When interstitial O at the asymmetric 52.2° grain boundary (3 -4 0)/(2 -11 10) (Σ75) in CsCl-type NiAl (site ranked 45 of 141 from the most stable by a learned potential, 0.81 solute atoms per nm²) is calculated with PBEsol (remark: not checked against measurements), the energy of segregation from the most favourable site in bulk NiAl (negative if exothermic) is -0.86 eV.